Simulation summary

Crystal  Symmetry  System  Method  Remark  E_vac − E_F [eV]
monoclinic intermetallic Fe2Ir5Ni2(001) slab  C2/m  d_slab = 11.1 Å  r2SCAN  not the ground state  5.1
rhombohedral intermetallic Ti3W3Al2(10-10) slab  R32  d_slab = 8.2 Å  optB88-vdW  -  4.2
CuSn2  Pnma  (100) surface, 8.0 Å film  SG4  -  4.1
In5Sn6  C2/m  (110) surface, 10.8 Å film  HISS  -  4.1
rhombohedral intermetallic BaPb3(0001) slab  R-3m  d_slab = 22.9 Å  r2SCAN  -  3.0
hexagonal niobium chromium silicide NbCrSi(10-10) slab  P-62m  d_slab = 22.8 Å  r2SCAN  doubtful  4.3
magnesium copper nickel germanide Mg2CuNiGe2  -  (010) thin film, ~12 Å thick ({001} of the parent tetragonal lattice), outermost Mg replaced by In  mBEEF  -  4.5
magnesium bismuth telluride MgBi2Te4  -  Pb_{Bi} in a sheet, substituted fraction x = 1/8  r2SCAN  doubtful  5.4
trigonal intermetallic Au3CuIn2Sn6(10-10) slab  P-3m1  d_slab = 3.8 Å  rev-vdW-DF2  -  4.3
orthorhombic intermetallic AuAg(001) slab  Imma  d_slab = 14.2 Å  MS-B86bl  -  4.6
monoclinic barium nickel phosphide BaNi3P2(100) slab  C2/m  d_slab = 6.6 Å  r2SCAN  -  2.4
rhombohedral Ti3VC3N(11-20) slab  R3m  d_slab = 7.5 Å  MS-B86bl  -  3.6
WPt3Ni  C2/c  (110) surface, 8.4 Å film  HSE06  -  5.1
CoPd2  Immm  (001) surface, 16.2 Å film  PBEsol  -  4.7
tetragonal calcium cobalt antimonide CaCoSb2(101) slab  P4/nmm  d_slab = 7.8 Å  HISS  -  4.8
orthorhombic hafnium chromium phosphide HfCrP(001) slab  Pnma  d_slab = 11.2 Å  PBEsol  -  4.0
rhombohedral Sn4SbP2(10-11) slab  R-3m  d_slab = 10.5 Å  HISS  -  4.7
tetragonal Ga2SbS4(100) slab  I4/m  d_slab = 10.8 Å  r2SCAN  -  5.7
NbCoCuIn  F-43m  (110) surface, 10.8 Å film  SCAN+rVV10  -  4.6
monoclinic intermetallic Ti3Pd7(100) slab  C2/m  d_slab = 20.6 Å  r2SCAN  -  3.5
orthorhombic intermetallic ScGaAl(010) slab  Pnma  d_slab = 8.1 Å  PBEsol  -  4.2
cubic iridium cobalt germanide IrCoGe2(110) slab  Fm-3m  d_slab = 8.5 Å  HSE06  -  4.7
Hf2TiN3  P21/m  (100) surface, 10.8 Å film  TM  -  4.0
tetragonal intermetallic V8Mo(100) slab  I4/mmm  d_slab = 4.5 Å  r2SCAN+SOC  -  3.8
hexagonal ZrO(10-10) slab  -  d_slab = 7.6 Å  v2-sregTM  -  3.6
orthorhombic intermetallic Ta5Ru6Ni(001) slab  Immm  d_slab = 6.4 Å  PBEsol  -  4.9
monoclinic lanthanum zirconium niobium nitride LaZrNbN3(010) slab  P21/m  d_slab = 9.9 Å  PBEsol  -  3.1
tetragonal intermetallic YGa6(101) slab  P4/nbm  d_slab = 4.6 Å  r2SCAN  -  4.5
tetragonal intermetallic IrPt8(110) slab  I4/mmm  d_slab = 17.6 Å  r2SCAN+SOC  -  5.6
rhombohedral barium nickel silicide BaNi2Si(10-10) slab  R-3m  d_slab = 11.6 Å  HSE06  -  3.0
GeTiTe3  -  V_{Te}⁰ in a sheet, supercell size: 30 atoms  PBEsol  -  4.6
tetragonal intermetallic Sr3Mg2(101) slab  P4/mmm  d_slab = 12.3 Å  HISS  -  2.8